At the GGA-PBEsol level, Al grown pseudomorphically on Rh(110) (remark: the same calculation in r2SCAN+rVV10 missed its lab check on wetting) shows a ΔE per atom for adding monolayer 1 from unstrained bulk metal (< 0 for wetting) of -2.12 eV, a film growth energy per atom for monolayer 2, referenced to the relaxed bulk metal of -0.14 eV, a film growth energy per atom for monolayer 3, referenced to the relaxed bulk metal of -0.17 eV, an areal energy cost of depositing the first monolayer from the bulk metal (negative if favorable) of -3.36 J m-2, a first-layer binding energy per atom with respect to isolated gas-phase atoms (positive if bound) of 5.93 eV and an E_buried − E_overlayer per film atom, for the first monolayer under the top substrate layer of 0.23 eV.
According to r2SCAN+rVV10, a niobium film strained to the in-plane lattice constant of bare TiN(100) (remark: this method missed its lab check on wetting) has a ΔE per atom for adding monolayer 1 from unstrained bulk metal (< 0 for wetting) of 0.70 eV, a film growth energy per atom for monolayer 2, referenced to the relaxed bulk metal of 0.20 eV, a film growth energy per atom for monolayer 3, referenced to the relaxed bulk metal of 0.22 eV, an areal energy cost of depositing the first monolayer from the bulk metal (negative if favorable) of 1.25 J m-2 and a first-layer binding energy per atom with respect to isolated gas-phase atoms (positive if bound) of 6.06 eV.
According to r2SCAN+rVV10, pseudomorphic Fe on bare MgO(100) (remark: this method missed its lab check on wetting) has a ΔE per atom for adding monolayer 1 from unstrained bulk metal (< 0 for wetting) of 2.13 eV, a film growth energy per atom for monolayer 2, referenced to the relaxed bulk metal of -0.29 eV, a film growth energy per atom for monolayer 3, referenced to the relaxed bulk metal of 0.10 eV, an areal energy cost of depositing the first monolayer from the bulk metal (negative if favorable) of 3.87 J m-2 and a first-layer binding energy per atom with respect to isolated gas-phase atoms (positive if bound) of 2.76 eV.
At the rev-vdW-DF2 level, Al grown pseudomorphically on Zr(0001) (remark: the same calculation in r2SCAN+rVV10 missed its lab check on wetting) shows a ΔE per atom for adding monolayer 1 from unstrained bulk metal (< 0 for wetting) of -0.48 eV, a film growth energy per atom for monolayer 2, referenced to the relaxed bulk metal of 0.04 eV, a film growth energy per atom for monolayer 3, referenced to the relaxed bulk metal of 0.01 eV, an areal energy cost of depositing the first monolayer from the bulk metal (negative if favorable) of -0.86 J m-2, a first-layer binding energy per atom with respect to isolated gas-phase atoms (positive if bound) of 3.82 eV and an E_buried − E_overlayer per film atom, for the first monolayer under the top substrate layer of 0.12 eV.